Computed values

single Pt adatom on 1.5% biaxially tensile-strained Cu(100) by transition-state theory on PBEsol with r2SCAN+rVV10's prefactor (remark: not checked against measurements; the prefactor is assumed, and may be tenfold off) => adatom-surface atom exchange rate per path at 25 °C 56 s⁻¹, adatom-surface atom exchange rate per path at 100 °C 7800 s⁻¹, adatom-surface atom exchange rate per path at 250 °C 2.2e+06 s⁻¹, adatom-surface atom exchange rate per path at 400 °C 4.9e+07 s⁻¹